{"compound": "clean GaN(10-10)", "system": "surface Ga atom (bonded to 3 N, and to Pt of the adsorbate; level with the adsorbate-free surface's top heavy atom) beside reacted Pt(MeCp)Me3 (split into C8H13Pt (on Ga and N) and CH3 (on Ga)), coverage 1.01 × 10¹⁴ cm⁻²", "method": "HSE06 ΔSCF on r²SCAN+rVV10 geometries", "remark": "its lab check passed, but had no case like this; other products may be lower", "EB(Ga 2p3/2) − EB(substrate Ga 2p3/2) [eV]": 0.02}
{"compound": "OH-terminated β-Ga2O3(010) with 5.8 terminal and 5.8 bridging hydroxyls per nm²", "system": "Ga atom (in CH3Ga; bonded to C, and to 4 O of the surface) of the adsorbed product of the step O-H* + O-GaMe2* → (O)2GaMe* + CH4 (earlier: GaMe3 binds at O-H and loses Me as CH4), coverage 0.73 × 10¹⁴ cm⁻²", "method": "r²SCAN ΔSCF on r²SCAN+rVV10 geometries", "remark": "not checked against measurements; the product may have lower forms", "ΔBE(Ga 2p3/2) relative to Ga bonded to 3 C in GaMe3(g) [eV]": -1.01, "ΔBE_initial(Ga 2p3/2) vs. Ga bonded to 3 C in gas-phase GaMe3 [eV]": -0.28, "final-state part of the Ga 2p3/2 CLS vs. Ga bonded to 3 C in gas-phase trimethylgallium [eV]": -0.73}
{"compound": "amorphous InGaZnO4 with 6.9 OH groups/nm²", "system": "surface Ga atom (bonded to 3 O, and to N of the adsorbate; 1.1 Å below the adsorbate-free surface's top heavy atom) beside intact adsorbed SiH2(NHtBu)2, coverage 0.43 × 10¹⁴ cm⁻²", "method": "PBEsol ΔSCF on r²SCAN+rVV10 geometries", "remark": "its lab check passed, but had no case like this; one small patch, and a learned potential made the glass; the surface is metastable, as it has a lower form; a bond of the surface opens", "EB(Ga 2p3/2) − EB(substrate Ga 2p3/2) [eV]": 0.57}
{"compound": "amorphous Al2O3 with 7.2 F per nm²", "system": "Ga atom (bonded to 3 C, and to O of the surface) of intact adsorbed GaEt3, coverage 0.90 per nm²", "method": "HSE06 ΔSCF on r²SCAN+rVV10 geometries", "remark": "not checked against measurements; one small patch, and a learned potential made the glass; the surface is metastable, as it has a lower form; a bond of the surface opens", "core-electron binding-energy shift, Ga 2p3/2, relative to Ga bonded to 3 C in GaEt3 gas [eV]": 1.18}